Simulation summary

- HfTi₂Al [Cmcm]: r²SCAN sizes of spin moments (with spin-orbit coupling, Ti) 0.34 μB